Simulation summary

Formula	Space group	Functional	Remark	Result
Ni₃Co₄Ga	P4/mmm, #123	MACE-MPA-0 (machine-learned potential)	-	lowest zone-center optical phonon frequency (negative if imaginary) 124.3 cm⁻¹
Ba₂Mg₄Cu₂ZnCd	P4mm, #99	PBEsol	-	lowest zone-center optical phonon frequency (negative if imaginary) 29.32 cm⁻¹
AuGaSTe	Cc	PET-MAD-S 1.6 (machine-learned potential)	-	lowest zone-center optical phonon frequency (negative if imaginary) 19.99 cm⁻¹
Nb₆CuP₂	P6̄2m, #189	r²SCAN	-	lowest zone-center optical phonon frequency (negative if imaginary) -79.13 cm⁻¹
Sc₃Sb₂Te	P3̄m1, #164	MACE-MPA-0 (machine-learned potential)	-	lowest zone-center optical phonon frequency (negative if imaginary) 84.85 cm⁻¹
TiPtSi₂	Pmmm, #47	PET-OMat-S (machine-learned potential)	doubtful: it relaxed to a cell whose proportions differ from the given one's by over 8%	lowest zone-center optical phonon frequency (negative if imaginary) 33.54 cm⁻¹
CaN6	P21/m	PBEsol	-	lowest zone-center optical phonon frequency (negative if imaginary) 52.01 cm⁻¹; direction-averaged optical dielectric constant 3.209; directionally averaged long-wavelength refractive index 1.792
MgCu₂TiTe₄	I4̄, #82	MACE-MPA-0 (machine-learned potential)	-	lowest zone-center optical phonon frequency (negative if imaginary) 49.17 cm⁻¹
C16H22Br6F2As2Sn	P-1	rVV10	-	lowest zone-center optical phonon frequency (negative if imaginary) 27.00 cm⁻¹
K₃GaH₂F₄	C2/m, #12	PET-MAD-S 1.6 (machine-learned potential)	-	lowest zone-center optical phonon frequency (negative if imaginary) 40.99 cm⁻¹
Fe3CoPdMn	P3m1	PET-OMat-S (machine-learned potential)	-	lowest zone-center optical phonon frequency (negative if imaginary) 143.3 cm⁻¹
AgInSn	C2/m, #12	PBEsol	-	lowest zone-center optical phonon frequency (negative if imaginary) 34.84 cm⁻¹
Zr₆AuSn	Pm3̄, #200	PET-OMAD-S (machine-learned potential)	-	lowest zone-center optical phonon frequency (negative if imaginary) 89.30 cm⁻¹
antifluorite Mg₂Ge	-	r²SCAN	-	lowest zone-center optical phonon frequency (negative if imaginary) 221.9 cm⁻¹
ordered YAs₀.₅P₀.₅	P4/mmm, #123	SevenNet-0 (machine-learned potential)	-	lowest zone-center optical phonon frequency (negative if imaginary) 85.09 cm⁻¹
Ca₂CoPtN	P4/mmm, #123	HSEsol	-	lowest zone-center optical phonon frequency (negative if imaginary) 42.49 cm⁻¹